Simulation summary

Q: What does r2SCAN, against HSE06's band edges give for the hydrogen interstitial in Be4AlSi2C4N in No. 156?
A: The donor level below the CBM is 1.08 eV, the defect acceptor level above the valence band edge is 1.05 eV, the trap depth of the deepest defect level, relative to the nearest band edge is 1.05 eV and the H⁺ interstitial formation energy at the valence band edge is 1.16 eV.

Task: estimate the DFT-r2SCAN result for Cd2Sn7Te10 in No. 164.
Answer: net spin moment 0.00 μB per atom

Task: estimate the r2SCAN+U result for Ba2ZnNiO5 in Imma.
Answer: G 36 GPa and elastic modulus 96 GPa

Task: estimate the DFT-r2SCAN result for SrThCu2Ge2N2 in No. 99.
Answer: formation energy from the elements -0.74 eV/atom